Computed values

| Formula | Symmetry | Functional | V/N [A^3/atom] |
|---|---|---|---|
| rubidium chromium fluoride Rb$_{2}$CrF$_{4}$ | P2$_{1}$/c | r²SCAN+U+rVV10 | 18 |
| calcium magnesium zinc nitride CaMgZnN$_{2}$ | P3m1 | HSE06 | 13 |